Q: What does MACE-MPA-0 (machine-learned potential) give for CaNi3ZnAl (space group P2/m) (remark: without LO-TO splitting)?
A: The highest-frequency Γ mode without LO–TO splitting is 322 cm^-1.